Task: estimate the r²SCAN+rVV10 result for the (0 1 0) facet of Ag3SnGe3SiP6 [Fmm2, orthorhombic].
Answer: surface energy γ 1.11 J/m2

Q: What does r2SCAN give for the (0 0 1) facet of Mg4FeRh5 [P4/mmm, tetragonal]?
A: The surface energy γ is 1.74 J/m2.

Q: What does r2SCAN give for the (1 0 0) facet of SrLa2O4 [I-42d, tetragonal] (remark: may be polar)?
A: The surface energy γ is 1.32 J/m2.

Q: What does r²SCAN+rVV10 give for the (1 2 0) facet of Ag3AsSe4 [Pmn21, orthorhombic] (remark: perhaps lowered by a distortion)?
A: The surface energy γ is 0.33 J/m2.

Task: estimate the r²SCAN+rVV10 result for the (1 1 0) facet of CsW2(NO2)F14 [Pa-3, cubic].
Answer: surface energy γ 0.14 J/m2

Q: What does r2SCAN give for the (0 0 1) facet of InSI [Pbca, orthorhombic]?
A: The surface energy γ is 0.03 J/m2.

Task: estimate the r2SCAN result for the (211) surface of Sc2TcNi [P4/mmm].
Answer: surface energy γ 1.73 J/m2

Q: What does r²SCAN+rVV10 give for the (1 0 2) facet of RbGaSb4 [Pnma, orthorhombic] (remark: perhaps lowered by a distortion)?
A: The surface energy γ is 0.57 J/m2.

Task: estimate the r2SCAN result for the (01-11) surface of MgAl3 [P3m1].
Answer: surface energy γ 0.82 J/m2

Q: What does r2SCAN give for the (0 1 0) facet of Cs6Cr7Te10 [Amm2, orthorhombic]?
A: The surface energy γ is 0.10 J/m2.

Q: What does r2SCAN give for the (111) surface of Al4SnTe4 [Pa-3]?
A: The surface energy γ is 0.45 J/m2.

Task: estimate the r²SCAN+U result for the (10-14) facet of NiCr2GeO6 [R3, rhombohedral] (remark: may be polar).
Answer: surface energy γ 1.88 J/m2